Computed values

compound	system	theory	remark	result
amorphous phase of In-Ga-Zn-O with 2:1:3 cation stoichiometry	O atom (bonded to 1 In and 3 Zn at 1.89 to 2.23 Å), quenched structure 1, no defects	DFT (r2SCAN)	such values missed their lab check; a learned potential made the glass	quadrupole coupling C_Q of ¹⁷O -2.70 MHz; field-gradient asymmetry η 0.68
amorphous In2O3	O atom (bonded to 3 In; 3.86 Å from the defect) at interstitial H (charge +1; as a hydroxyl; nearest metals In at 2.7 Å, In at 2.7 Å, In at 2.8 Å, In at 3.1 Å and In at 3.3 Å)	DFT (r2SCAN)	such values missed their lab check; a learned potential made the glass; includes a lasting rearrangement of the glass	quadrupole coupling C_Q of ¹⁷O 4.58 MHz; field-gradient asymmetry η 0.47
amorphous In-Ga-Zn oxide (In:Ga:Zn = 2:2:1)	O atom (bonded to 1 In and 2 Ga at 1.85 to 2.15 Å), defect-free, quenched sample 3	DFT (r2SCAN)	such values missed their lab check; a learned potential made the glass	quadrupole coupling C_Q of ¹⁷O 4.10 MHz; field-gradient asymmetry η 0.35
amorphous InGaZnO4	O atom (bonded to 3 Ga at 1.86 to 2.00 Å), quenched structure 4, no defects	r2SCAN with semicore states	such values missed their lab check; a learned potential made the glass	quadrupole coupling C_Q of ¹⁷O 3.58 MHz
In-Zn-O in the amorphous phase (In:Zn at. ratio 1:3)	O atom (bonded to 2 In and 2 Zn; 1.91 Å from the defect) at an O vacancy (charge +2; the missing O was bonded to 3 In and 1 Zn; nearest metals Zn at 1.7 Å, In at 2.6 Å, In at 2.7 Å, In at 2.8 Å and Zn at 3.2 Å)	HSE06 on r2SCAN geometries	such values missed their lab check; a learned potential made the glass; includes a lasting rearrangement of the glass	quadrupole coupling C_Q of ¹⁷O 3.81 MHz
amorphous In-Zn oxide (In:Zn = 1:1)	O atom (bonded to 2 In and 1 Zn at 1.95 to 2.11 Å), defect-free, quenched sample 1	r2SCAN with semicore states	such values missed their lab check; a learned potential made the glass	quadrupole coupling C_Q of ¹⁷O 3.46 MHz
amorphous In-Ga-Zn oxide (In:Ga:Zn = 1:2:1)	O atom (bonded to 3 In and 1 Ga; 3.67 Å from the defect) at interstitial H (charge +1; as a hydroxyl; nearest metals In at 2.7 Å, Ga at 2.9 Å, In at 2.9 Å, Ga at 3.2 Å and Ga at 3.3 Å)	DFT (r2SCAN)	such values missed their lab check; a learned potential made the glass; includes a lasting rearrangement of the glass; the sign means little, as η is near 1	quadrupole coupling C_Q of ¹⁷O 4.18 MHz; field-gradient asymmetry η 0.93
amorphous phase of In-Ga-Zn-O with 1:1:2 cation stoichiometry	O atom (bonded to 2 In and 1 Ga; to 2 In, 1 Ga and 1 Zn without the defect; 3.43 Å from the defect) at an O vacancy (charge +2; the missing O was bonded to 2 In and 2 Zn; nearest metals Zn at 2.1 Å, In at 2.1 Å, In at 2.5 Å, Zn at 2.7 Å and Zn at 3.3 Å)	HSE06 on r2SCAN geometries	such values missed their lab check; a learned potential made the glass	quadrupole coupling C_Q of ¹⁷O 2.63 MHz
amorphous phase of In-Ga-Zn-O with 1:3:6 cation stoichiometry	O atom (bonded to 2 Ga and 1 Zn; 3.73 Å from the defect) at an O vacancy (charge +2; the missing O was bonded to 1 Ga and 2 Zn; nearest metals Ga at 1.8 Å, Zn at 2.6 Å, Zn at 3.0 Å, Zn at 3.3 Å and Zn at 3.5 Å)	LAK on r2SCAN geometries	such values missed their lab check; a learned potential made the glass; includes a lasting rearrangement of the glass	quadrupole coupling C_Q of ¹⁷O 5.46 MHz
amorphous Ga-Zn oxide (Ga:Zn = 1:1)	O atom (bonded to 2 Ga and 1 Zn; 3.00 Å from the defect) at an O vacancy (charge 0; the missing O was bonded to 3 Ga; nearest metals Ga at 1.5 Å, Ga at 1.7 Å, Ga at 2.7 Å, Zn at 3.1 Å and Zn at 3.2 Å)	LAK on r2SCAN geometries	such values missed their lab check; a learned potential made the glass	quadrupole coupling C_Q of ¹⁷O 4.42 MHz
amorphous phase of In-Ga-Zn-O with 2:1:1 cation stoichiometry	O atom (neighbours Ga at 1.82 Å (which has 4 O), Zn at 1.94 Å (3 O), Zn at 1.95 Å (5 O); 2.73 Å from the defect) at interstitial H (charge -1; as H on metal; nearest metals Zn at 1.6 Å, Ga at 1.8 Å, In at 3.0 Å, In at 3.2 Å and Zn at 3.3 Å)	LAK on r2SCAN geometries	such values missed their lab check; a learned potential made the glass; usually not the lowest form at this charge	quadrupole coupling C_Q of ¹⁷O 5.21 MHz; field-gradient asymmetry η 0.12
amorphous In-Ga-Zn oxide (In:Ga:Zn = 5:1:3)	O atom (bonded to 2 In, 1 Ga and 1 Zn; 2.85 Å from the defect) at an O vacancy (charge +2; the missing O was bonded to 1 In, 1 Ga and 2 Zn; nearest metals Zn at 2.0 Å, Zn at 2.3 Å, In at 2.6 Å, Ga at 2.9 Å and Ga at 3.2 Å)	HSE06 on r2SCAN geometries	such values missed their lab check; a learned potential made the glass; includes a lasting rearrangement of the glass; the sign means little, as η is near 1	quadrupole coupling C_Q of ¹⁷O -2.47 MHz
amorphous In-Ga oxide (In:Ga = 1:2)	O atom (bonded to 2 In and 1 Ga; 2.19 Å from the defect) at an O vacancy holding one H (charge -1; as H on metal; the missing O was bonded to 4 In; nearest metals In at 2.0 Å, In at 2.1 Å, In at 2.2 Å, In at 2.8 Å and Ga at 3.3 Å)	DFT (r2SCAN)	such values missed their lab check; a learned potential made the glass; metals trap two of the electrons, and in HSE06 such forms are almost never as stable as charge +1	quadrupole coupling C_Q of ¹⁷O 5.33 MHz; field-gradient asymmetry η 0.54
amorphous Ga2O3	O atom (bonded to 3 Ga; 3.48 Å from the defect) at interstitial H (charge -1; as H on metal; nearest metals Ga at 1.5 Å, Ga at 2.9 Å, Ga at 2.9 Å, Ga at 3.0 Å and Ga at 3.3 Å)	HSE06 on r2SCAN geometries	such values missed their lab check; a learned potential made the glass; usually not the lowest form at this charge	quadrupole coupling C_Q of ¹⁷O 4.38 MHz
amorphous In-Ga-Zn oxide (In:Ga:Zn = 4:1:1)	O atom (bonded to 1 In, 2 Ga and 1 Zn; 3.05 Å from the defect) at an O vacancy holding one H (charge -1; as H on metal; the missing O was bonded to 2 In and 1 Ga; nearest metals In at 1.7 Å, In at 1.8 Å, In at 2.1 Å, In at 3.0 Å and In at 3.6 Å)	DFT (r2SCAN)	such values missed their lab check; a learned potential made the glass; it may ionize in a larger cell; metals trap two of the electrons, and in HSE06 such forms are almost never as stable as charge +1	quadrupole coupling C_Q of ¹⁷O 4.54 MHz; field-gradient asymmetry η 0.21
amorphous phase of In-Ga-Zn-O with 1:4:1 cation stoichiometry	O atom (bonded to 2 Ga and 1 Zn at 1.82 to 1.97 Å), quenched structure 2, no defects	DFT (r2SCAN)	such values missed their lab check; a learned potential made the glass	quadrupole coupling C_Q of ¹⁷O 4.96 MHz; field-gradient asymmetry η 0.08